C₃Si₅ in #215, neutral point defect Cᵢ, simulation box of 32 atoms / PBE+D3 / total magnetization of the cell 2 μ_B / largest single-site spin moment (m_max) 0.689 μ_B
GeLi₄S₆Si in #8, neutral point defect V_Li (site 1 of 2), simulation box of 36 atoms / PBE / total magnetization of the cell 1 μ_B / largest single-site spin moment (m_max) 0.208 μ_B
In2AlP3 in P3m1, neutral P vacancy (next to 3 Al and 1 In), 24-atom cell / PBE (remark: doubtful: the moment doesn't fit the electron count, so bands are partly filled on this k-mesh) / total magnetization of the cell 0.776 μ_B / largest single-site spin moment (m_max) 0.039 μ_B
Li₂ZnVO₄ (lithium zinc vanadium oxide) in #187, neutral point defect Va_V, simulation box of 32 atoms / PBE / total magnetization of the cell 0.151 μ_B / largest single-site spin moment (m_max) 0.043 μ_B
Ba₂ZrPbO₆ (barium zirconium lead oxide) in #123, point defect As_O (next to 2 Pb), on 1 of 24 sublattice sites / PBE / total magnetization of the cell 1 μ_B / largest single-site spin moment (m_max) 0.303 μ_B
Al₃As₂BP₂ in #156, neutral point defect V_P (next to 4 Al), simulation box of 32 atoms / LDA (remark: doubtful: the moment doesn't fit the electron count, so bands are partly filled on this k-mesh) / total magnetization of the cell 0.758 μ_B / largest single-site spin moment (m_max) 0.151 μ_B
InGaAl₂O₆ (indium gallium aluminum oxide) in #8, point defect Co_Al (6-fold site), on 1 of 6 sublattice sites / PBEsol (remark: doubtful) / total magnetization of the cell 3.999 μ_B / largest single-site spin moment (m_max) 2.909 μ_B
MoS₃SeW in #8, point defect Sb_S (site 5 of 6), x_Sb = 16.7% / r2SCAN+rVV10 (remark: doubtful) / total magnetization of the cell 0.150 μ_B / largest single-site spin moment (m_max) 0.059 μ_B
Sc2In2AlN5 in R3m, neutral N interstitial, 40-atom cell / PBE (remark: doubtful) / total magnetization of the cell 0.374 μ_B / largest single-site spin moment (m_max) 0.117 μ_B
ordered Sb₂Se₁.₅Te₁.₅ in #6, neutral point defect Se_Sb (next to 4 Se and 2 Te), simulation box of 40 atoms / PBE (remark: doubtful) / total magnetization of the cell 0.333 μ_B / largest single-site spin moment (m_max) 0.059 μ_B
trimanganese tetroxide in #141, point defect Sn_Mn (site 1 of 2), on 1 of 12 sublattice sites / PBE / total magnetization of the cell 16.98 μ_B / largest single-site spin moment (m_max) 4.482 μ_B
aluminum nitride, point defect Sn_Al, on 1 of 24 sublattice sites / LDA / total magnetization of the cell 0.924 μ_B / largest single-site spin moment (m_max) 0.174 μ_B
AlAs₂In₂P in #8, point defect Fe_Al, x_Fe = 25% / PBE (remark: doubtful: the moment doesn't fit the electron count, so bands are partly filled on this k-mesh) / total magnetization of the cell 4.621 μ_B / largest single-site spin moment (m_max) 3.264 μ_B
TiPb₂S₆ (titanium lead sulfide) in #164, point defect In_Pb, on 1 of 8 sublattice sites / PBE+D3(BJ) (remark: doubtful) / total magnetization of the cell 0.415 μ_B / largest single-site spin moment (m_max) 0.019 μ_B
Al2PAs in P3m1, neutral H interstitial, 36-atom cell / AM05 (remark: doubtful) / total magnetization of the cell 0.500 μ_B / largest single-site spin moment (m_max) 0.131 μ_B
titanium(III) chloride, point defect Sn_Ti in a sheet, x_Sn = 25% / PBE / total magnetization of the cell 2 μ_B / largest single-site spin moment (m_max) 0.694 μ_B
ordered Hf₀.₅Zr₀.₅O₂ in #12, point defect Sb_Zr, x_Sb = 25% / PBEsol / total magnetization of the cell 1 μ_B / largest single-site spin moment (m_max) 0.478 μ_B
potassium palladium(II) chloride in #123, neutral point defect V_K, (001)-oriented, in-plane biaxial strain of +0.75%, supercell size 28 atoms / PBEsol / total magnetization of the cell 1 μ_B / largest single-site spin moment (m_max) 0.122 μ_B
Al₂MgS₂Se₂ in #166, point defect Au_Mg, 1 in every 4, with -2.4% equibiaxial strain parallel to (0001) in the ordered crystal's frame / PBE+D3(BJ) (remark: doubtful: the moment doesn't fit the electron count, so bands are partly filled on this k-mesh) / total magnetization of the cell 0.779 μ_B / largest single-site spin moment (m_max) 0.226 μ_B
ordered In₀.₂₅Ga₀.₇₅Se, point defect Zn_In in a sheet, on 1 of 4 sublattice sites / r2SCAN+rVV10 / total magnetization of the cell 1 μ_B / largest single-site spin moment (m_max) 0.103 μ_B
Mg₄Zn₃O₇ (magnesium zinc oxide) in #12, neutral point defect V_Zn (site 2 of 2), simulation box of 56 atoms / r2SCAN (remark: doubtful: the moment doesn't fit the electron count, so bands are partly filled on this k-mesh) / total magnetization of the cell 0.667 μ_B / largest single-site spin moment (m_max) 0.137 μ_B
YLuCl6, Te substituting for Cl in a sheet, 1 in 24 / r2SCAN / total magnetization of the cell 1 μ_B / largest single-site spin moment (m_max) 0.522 μ_B
Al₂As₃In₃Sb₂ in #8, neutral point defect V_Al (next to 3 As and 1 Sb), simulation box of 30 atoms / HSEsol (remark: doubtful) / total magnetization of the cell 0.499 μ_B / largest single-site spin moment (m_max) 0.063 μ_B
W2MoS4Se2, Fe substituting for W (next to 6 S) in a sheet, 25% Fe / AM05 / total magnetization of the cell 2 μ_B / largest single-site spin moment (m_max) 1.809 μ_B
Y₂TaNbO₈ (yttrium tantalum niobium oxide) in #5, neutral point defect Nb_Y (site 1 of 2), simulation box of 24 atoms / PBEsol / total magnetization of the cell 2 μ_B / largest single-site spin moment (m_max) 0.785 μ_B
ordered Ga₀.₅Al₀.₅N in #156, neutral point defect Alᵢ, (0001)-oriented, in-plane biaxial strain of +1.6%, supercell size 32 atoms / HSEsol (remark: doubtful) / total magnetization of the cell 0.500 μ_B / largest single-site spin moment (m_max) 0.054 μ_B
CdSnS₃ (cadmium tin sulfide) in #148, point defect Tl_Cd, on 1 of 6 sublattice sites / PBEsol+D3(BJ) (remark: doubtful: the moment doesn't fit the electron count, so bands are partly filled on this k-mesh) / total magnetization of the cell 0.869 μ_B / largest single-site spin moment (m_max) 0.182 μ_B
Cd4SeTe3 in R3m, V substituting for Cd (site 1 of 4), 6.25% V / PBE (remark: doubtful: the moment doesn't fit the electron count, so bands are partly filled on this k-mesh) / total magnetization of the cell 2.829 μ_B / largest single-site spin moment (m_max) 2.373 μ_B
ordered Ga₀.₂₅Al₀.₇₅N in #21, neutral point defect V_Al (site 2 of 2), -2.4% equibiaxial strain in (110) ∥ cubic {100}, supercell size: 32 atoms / LDA (remark: doubtful: the moment doesn't fit the electron count, so bands are partly filled on this k-mesh) / total magnetization of the cell 0.500 μ_B / largest single-site spin moment (m_max) 0.255 μ_B
spinel cadmium chromium sulfide, point defect Pt_Cr, x_Pt = 25% / r2SCAN (remark: doubtful: the moment doesn't fit the electron count, so bands are partly filled on this k-mesh) / total magnetization of the cell 8.294 μ_B / largest single-site spin moment (m_max) 3.017 μ_B
Cs₂MnTe₂ (cesium manganese telluride) in #15, neutral point defect Hᵢ, simulation box of 30 atoms / LDA / total magnetization of the cell 1 μ_B / largest single-site spin moment (m_max) 4.543 μ_B
GeSi₂ in #156, point defect As_Si (next to 4 Si), on 1 of 16 sublattice sites / LDA (remark: doubtful: the moment doesn't fit the electron count, so bands are partly filled on this k-mesh) / total magnetization of the cell 0.524 μ_B / largest single-site spin moment (m_max) 0.031 μ_B